Calculated properties

Q: What does AM05 give for a neutral vacancy on the Se sublattice (7-fold site) in hexagonal Na6CoSe4 [P63mc] (supercell size: 44 atoms) (remark: doubtful: the moment doesn't fit the electron count, so bands are partly filled on this k-mesh)?
A: The total spin moment per cell is 10.11 μ_B and the largest on-site spin moment is 2.194 μ_B.

Q: What does HSE06 give for YbCoO3 [Pnma] (remark: 4f levels left out)?
A: The computed energy gap is 3.19 eV.

Task: estimate the PBEsol result for tetragonal HfPd2 [I4/mmm] (remark: doubtful: it relaxed to a cell whose proportions differ from the given one's by over 8%).
Answer: computed energy gap 0.00 eV

Task: estimate the PBEsol result for La incorporated on the Sr sublattice in orthorhombic Sr2Ag4ZnSn3 [C222] (1 in every 6 substituted).
Answer: D(E) averaged from about 0.4 eV below to about 0.4 eV above EF 0.455 states/eV per atom

Q: What does BLYP give for Hg substituting for Zn in Sr2PtZn [Amm2] (1 in 6) (remark: doubtful: it includes the strain energy of another functional's geometry)?
A: The substitutional energy is -0.33 eV.

Q: What does r2SCAN+D3(BJ) give for Te substituting for Se (site 3 of 4) in In3GaSe4 [R3m] (1 in 16)?
A: The substitutional energy is 0.36 eV.

Task: estimate the r2SCAN+D3(BJ) result for As substituting for Se in TaW3S6Se2 [Pmm2] (1 in 4).
Answer: D(E) averaged from about 0.4 eV below to about 0.4 eV above EF 0.247 states/eV per atom

Task: estimate the HSE06 result for a rhombohedral V3PO7(11-20) slab [R3m] (film thickness 8.0 Å).
Answer: largest on-site spin moment 1.636 μ_B

Task: estimate the PET-OMAD-S (machine-learned potential) result for orthorhombic Cu10Hg4AlGa [Cmmm].
Answer: incompressibility 120 GPa

Task: estimate the LDA result for a neutral Sr vacancy in SrS2 [C2/c] (24-atom cell, Sr-rich) (remark: doubtful: it includes the strain energy of another functional's geometry).
Answer: E_f 6.65 eV

Task: estimate the r2SCAN result for a trigonal Co3PtNi2(11-20) slab [P3m1] (film thickness 6.4 Å).
Answer: magnetic moment 1.31 μB per atom

Q: What does rMS-RPBEl give for a rhombohedral PdSe(11-20) slab [R3m] (film thickness 10.6 Å)?
A: The work function is 5.02 eV.

Q: What does PBEsol give for Co incorporated on the Ni sublattice in tetragonal Ti4NiCu [P4/mmm] (1 in every 4 substituted)?
A: The D(E) averaged from about 0.4 eV below to about 0.4 eV above EF is 0.775 states/eV per atom.

Q: What does HISS give for Zr incorporated on the Hf sublattice in rhombohedral Hf2GaN [R-3m] (1 in every 14 substituted)?
A: The D(E) averaged from about 0.4 eV below to about 0.4 eV above EF is 0.282 states/eV per atom.

Task: estimate the r2SCAN+SOC result for Mo substituting for Zr (next to 2 In and 10 Zr) in Zr5In [P-62m] (1 in 30).
Answer: D(E) averaged from about 0.4 eV below to about 0.4 eV above EF 0.933 states/eV per atom

Task: estimate the r2SCAN result for orthorhombic Mn4Pt2CuAg [C222] (remark: not the ground state).
Answer: incompressibility 132 GPa

Task: estimate the HSE06 result for an orthorhombic ordered Sb2Se1.5Te1.5(010) slab [Immm] (film thickness 12.1 Å).
Answer: D(E) averaged from about 0.2 eV below to about 0.2 eV above EF 0.398 states/eV per atom

Task: estimate the optB88-vdW result for monoclinic MnFeAlB2 [C2/m].
Answer: D(E) averaged from about 0.4 eV below to about 0.4 eV above EF 0.513 states/eV per atom, degree of spin polarisation around EF 27.42 % and largest on-site spin moment 1.024 μ_B

Task: estimate the HSE06 result for a neutral vacancy on the Mg sublattice (next to 10 Mg and 2 Zn) in hexagonal Mg14ZnSi [P-6m2] (relative to the pure elements, supercell of 32 atoms) (remark: doubtful: it includes the strain energy of another functional's geometry).
Answer: E_f 0.69 eV

Q: What does HSE06 give for NdIr2Ge2 [P4/nmm]?
A: The magnetic moment is 0.66 μB per atom.

Q: What does r2SCAN give for W incorporated on the Ti sublattice in L12 TiIr3 (1 in every 8 substituted)?
A: The substitutional energy is 1.20 eV.

Task: estimate the BLYP result for a tetragonal ordered CdSe0.5Te0.5(110) slab [I-42d] (film thickness 6.7 Å).
Answer: ionisation energy 5.26 eV

Q: What does rVV10 give for tetragonal Co2PdAl3 [P4/mmm]?
A: The D(E) averaged from about 0.4 eV below to about 0.4 eV above EF is 0.460 states/eV per atom.

Q: What does PBEsol give for a tetragonal La2Mn2O3Se2(100) slab [I4/mmm] (film thickness 8.1 Å) (remark: not the ground state)?
A: The D(E) averaged from about 0.2 eV below to about 0.2 eV above EF is 0.273 states/eV per atom, the degree of spin polarisation around EF is -53.33 % and the largest on-site spin moment is 3.787 μ_B.

Q: What does r2SCAN+SOC give for orthorhombic VRh2 [Pnma]?
A: The computed energy gap is 0.00 eV.

Q: What does r2SCAN+D3(BJ) give for tetragonal Ca2ScRh7P3 [I-4m2]?
A: The D(E) averaged from about 0.4 eV below to about 0.4 eV above EF is 0.557 states/eV per atom.

Task: estimate the r2SCAN+rVV10 result for the (11-20) surface of NiAs-type CoSb [P63/mmc] (7.6 Å film).
Answer: work function 4.90 eV

Q: What does r2SCAN give for Pd6CuAs [I4/mmm]?
A: The D(E) averaged from about 0.2 eV below to about 0.2 eV above EF is 0.560 states/eV per atom.

Task: estimate the r2SCAN result for TaNb3Mo4 [Pmmm].
Answer: D(E) averaged from about 0.4 eV below to about 0.4 eV above EF 0.693 states/eV per atom

Q: What does r2SCAN give for a neutral Ru-on-Zr antisite in Zr2RuGa3 [P63/mmc] (36-atom cell, from the pure elements)?
A: The E_f is 0.63 eV.

Task: estimate the HSE06 result for rhombohedral Sr3Zn3Si2Ge [R32].
Answer: computed energy gap 0.00 eV

Task: estimate the HSE06 result for S incorporated on the O sublattice (3-fold site) in orthorhombic Zr3GeO8 [Fmm2] (1 in every 16 substituted).
Answer: cell parameter a 5.088 Å, lattice parameter c 11.02 Å, average of the 3 shortest interatomic distances from the doping site 2.492 Å and relative change in mean atomic volume 7.459 %